First-principles data

| Formula | Symmetry | Theory | Result |
|---|---|---|---|
| AlAsBi$_{4}$Ga$_{4}$ | R3m | PET-OMAD-S (machine-learned potential) | Voigt–Reuss–Hill shear modulus 19.64 GPa; aggregate Young's modulus Y (VRH) 51.17 GPa; second-order elastic constant C$_{11}$ 71.54 GPa; second-order elastic constant C$_{12}$ 30.78 GPa; second-order elastic constant C$_{13}$ 24.67 GPa; second-order elastic constant C$_{33}$ 85.17 GPa |
| As$_{4}$Ga$_{5}$Sb | Imm2 | PET-OMAD-S (machine-learned potential) | Voigt–Reuss–Hill shear modulus 36.21 GPa; aggregate Young's modulus Y (VRH) 90.42 GPa; ν (Hill average) 0.248; H$_{V}$ (empirical estimate) 5.468 GPa; longitudinal wave speed c$_{L}$ in a polycrystal 4.486 km s⁻¹; polycrystalline transverse sound velocity 2.595 km s⁻¹ |
| InGa5P3As3 | P3m1 | MACE-MPA-0 (machine-learned potential) | Voigt–Reuss–Hill shear modulus 34.76 GPa; aggregate Young's modulus Y (VRH) 89.19 GPa; second-order elastic constant C$_{11}$ 120.4 GPa; second-order elastic constant C$_{12}$ 44.70 GPa; second-order elastic constant C$_{13}$ 38.77 GPa; second-order elastic constant C$_{33}$ 131.2 GPa |
| HgS$_{4}$TeZn$_{4}$ | R3m | PET-MAD-S 1.6 (machine-learned potential) | Voigt–Reuss–Hill shear modulus 25.97 GPa; aggregate Young's modulus Y (VRH) 68.54 GPa; second-order elastic constant C$_{11}$ 97.82 GPa; second-order elastic constant C$_{12}$ 47.38 GPa; second-order elastic constant C$_{13}$ 39.33 GPa; second-order elastic constant C$_{33}$ 123.0 GPa |
| Ba$_{2}$BrClO$_{2}$Zn | Cm | MACE-MPA-0 (machine-learned potential) | Voigt–Reuss–Hill shear modulus 11.93 GPa; aggregate Young's modulus Y (VRH) 31.78 GPa; maximum zone-centre phonon frequency ω$_{max}$ of the modelled cell 676.6 cm⁻¹; formation energy referenced to the C2/m phases of Ba$_{2}$ZnO$_{2}$Cl$_{2}$ and Ba$_{2}$ZnO$_{2}$Br$_{2}$ 2.095 meV atom⁻¹; ν (Hill average) 0.332; longitudinal wave speed c$_{L}$ in a polycrystal 3.222 km s⁻¹ |
| BGaInP$_{3}$ | P6$_{3}$mc | PBEsol | Voigt–Reuss–Hill shear modulus 43.27 GPa; aggregate Young's modulus Y (VRH) 111.1 GPa; second-order elastic constant C$_{11}$ 127.5 GPa; second-order elastic constant C$_{12}$ 58.20 GPa; second-order elastic constant C$_{13}$ 45.42 GPa; second-order elastic constant C$_{33}$ 237.7 GPa |
| KPbSb | P4/nmm | PET-OMAD-S (machine-learned potential) | Voigt–Reuss–Hill shear modulus 3.81 GPa; aggregate Young's modulus Y (VRH) 10.71 GPa; second-order elastic constant C$_{11}$ 23.20 GPa; second-order elastic constant C$_{12}$ 20.46 GPa; second-order elastic constant C$_{13}$ 14.94 GPa; second-order elastic constant C$_{33}$ 25.18 GPa |
| Hg$_{3}$SeTe$_{3}$Zn | Pmm2 | Stillinger-Weber (force field) | Voigt–Reuss–Hill shear modulus 16.42 GPa; aggregate Young's modulus Y (VRH) 44.10 GPa; ν (Hill average) 0.343; longitudinal wave speed c$_{L}$ in a polycrystal 3.007 km s⁻¹; polycrystalline transverse sound velocity 1.471 km s⁻¹; Debye temperature from elastic constants 156.8 K |
| Zr4STe7 | P3m1 | rVV10 | Voigt–Reuss–Hill shear modulus 13.69 GPa; aggregate Young's modulus Y (VRH) 36.17 GPa; second-order elastic constant C$_{11}$ 81.60 GPa; second-order elastic constant C$_{12}$ 31.13 GPa; second-order elastic constant C$_{13}$ 15.67 GPa; second-order elastic constant C$_{33}$ 40.47 GPa |
| CoGe$_{2}$ | Fm$\bar{3}$m | PET-OMAD-S (machine-learned potential) | Voigt–Reuss–Hill shear modulus 45.60 GPa; aggregate Young's modulus Y (VRH) 121.8 GPa; second-order elastic constant C$_{11}$ 188.8 GPa; second-order elastic constant C$_{12}$ 91.36 GPa; second-order elastic constant C$_{44}$ 43.64 GPa; maximum zone-centre phonon frequency ω$_{max}$ of the modelled cell 248.7 cm⁻¹ |
| Au$_{5}$Ru | Cmmm | PET-OMat-S (machine-learned potential) | Voigt–Reuss–Hill shear modulus 25.38 GPa; aggregate Young's modulus Y (VRH) 71.97 GPa; ν (Hill average) 0.417; longitudinal wave speed c$_{L}$ in a polycrystal 3.215 km s⁻¹; polycrystalline transverse sound velocity 1.210 km s⁻¹; Debye temperature from elastic constants 157.9 K |
| Mo$_{3}$Ta$_{5}$ | Im$\bar{3}$m | MACE-MPA-0 (machine-learned potential) | Voigt–Reuss–Hill shear modulus 60.71 GPa; aggregate Young's modulus Y (VRH) 168.4 GPa; second-order elastic constant C$_{11}$ 394.0 GPa; second-order elastic constant C$_{12}$ 173.8 GPa; second-order elastic constant C$_{44}$ 39.83 GPa; ν (Hill average) 0.387 |